DFT results

Task: estimate the r²SCAN result for intermetallic Fe2AuAl (P4mm, tetragonal).
Answer: width of hyperbolic range 0.00 eV and mean interband ε2 from 800 to 2500 nm 37

Q: What does r²SCAN give for intermetallic Sc6Pd5Al (Cmmm, orthorhombic)?
A: The width of hyperbolic range is 0.00 eV and the mean interband ε2 from 800 to 2500 nm is 26.

Q: What does r²SCAN give for Sc5Ni4Ru (P4/mmm)?
A: The width of hyperbolic range is 0.00 eV and the mean interband ε2 from 800 to 2500 nm is 27.

Q: What does r²SCAN give for Y2RhPt3Ge4 (yttrium rhodium platinum germanide) (P-4m2, tetragonal)?
A: The width of hyperbolic range is 0.00 eV and the mean interband ε2 from 800 to 2500 nm is 25.

Q: What does r²SCAN give for intermetallic Ca2MgAg4Ga3 (P-4m2, tetragonal)?
A: The width of hyperbolic range is 0.00 eV and the mean interband ε2 from 800 to 2500 nm is 30.

Task: estimate the r²SCAN result for intermetallic V4Cr3 (R-3m, rhombohedral).
Answer: width of hyperbolic range 0.00 eV and mean interband ε2 from 800 to 2500 nm 44

Task: estimate the r²SCAN result for intermetallic NiAuBi2 (P-3m1, trigonal).
Answer: width of hyperbolic range 0.00 eV and mean interband ε2 from 800 to 2500 nm 55

Q: What does r²SCAN+rVV10 give for Sn2AsSe (R-3m, rhombohedral)?
A: The width of hyperbolic range is 0.00 eV and the mean interband ε2 from 800 to 2500 nm is 4.8.

Task: estimate the r²SCAN result for intermetallic ScPd6In5 (Cmmm, orthorhombic).
Answer: width of hyperbolic range 0.00 eV and mean interband ε2 from 800 to 2500 nm 29

Task: estimate the r²SCAN result for SrMg2ZnGe (I4mm).
Answer: width of hyperbolic range 0.00 eV and mean interband ε2 from 800 to 2500 nm 11

Task: estimate the r²SCAN+rVV10 result for Y4AgTeSe2 (P2/m, monoclinic).
Answer: width of hyperbolic range 0.00 eV and mean interband ε2 from 800 to 2500 nm 24

Q: What does r²SCAN give for Sr2Pd4As3P (P-4m2)?
A: The width of hyperbolic range is 0.00 eV and the mean interband ε2 from 800 to 2500 nm is 36.

Q: What does r²SCAN give for intermetallic Sr2RhAu3In4 (P-4m2, tetragonal)?
A: The width of hyperbolic range is 0.00 eV and the mean interband ε2 from 800 to 2500 nm is 39.

Q: What does r²SCAN give for WNi9Ge2 (tungsten nickel germanide) (P4/mmm, tetragonal)?
A: The width of hyperbolic range is 0.00 eV and the mean interband ε2 from 800 to 2500 nm is 51.

Task: estimate the r²SCAN result for intermetallic Ag2ZnGa3 (Pmm2, orthorhombic).
Answer: width of hyperbolic range 0.00 eV and mean interband ε2 from 800 to 2500 nm 81

Q: What does r²SCAN give for intermetallic LaAuGa2 (Cmcm, orthorhombic)?
A: The width of hyperbolic range is 0.00 eV and the mean interband ε2 from 800 to 2500 nm is 26.